Computed values

HSE06-D3(BJ)//r2SCAN+rVV10 with a CCSD(T) cluster correction run on amorphous SiO2 with 4.1 Si-CH3 per nm², etch step (*O)3Si(CH3) + HF(g) + NH3(g) → (*O)3SiF + CH4(g) + NH3(g) (HF replacing CH3, with NH3 as the proton's relay), at the Si that starts bonded to O at 1.61, O at 1.64, O at 1.66 and C at 1.84 Å, whose 1.84 Å bond breaks, 1.45 nm² cell (remark: r2SCAN+rVV10 missed its lab check on barriers; a higher saddle may lie on the way; may include the release of crowding strain; one patch of a glass that a learned potential made; one site of one small amorphous model; the saddle covers only a later part of the step) finished: E(TS) − E(adsorbed reactants) = 1.93 eV, E(TS) − E(separated reactants) = 0.91 eV